amorphous In-Ga-Zn-O (In:Ga:Zn = 1:4:1), Ga atom (bonded to 4 O at 1.84 to 1.90 Å), defect-free, quenched sample 6
functional: r2SCAN with semicore states
remark: such values missed their lab check; a learned potential made the glass
⁷¹Ga quadrupolar coupling constant C_Q: -20.9 MHz

amorphous In-Ga-O with In:Ga = 1:2, Ga atom (bonded to 5 O at 1.86 to 2.06 Å), defect-free, quenched sample 6
functional: r2SCAN with semicore states
remark: such values missed their lab check; a learned potential made the glass
⁷¹Ga quadrupolar coupling constant C_Q: -7.7 MHz